Sn5Ge5Si2 [P3m1], As-for-Ge substitution (As_Ge) (site 1 of 5), on 1 of 15 sublattice sites by TM (remark: doubtful: it includes the strain energy of another functional's geometry) -> substitution energy 0.2 eV
Na2YBiTe4 (sodium yttrium bismuth telluride) [P2/m], Sn-for-Bi substitution (Sn_Bi), on 1 of 4 sublattice sites by r2SCAN -> substitution energy 0.5 eV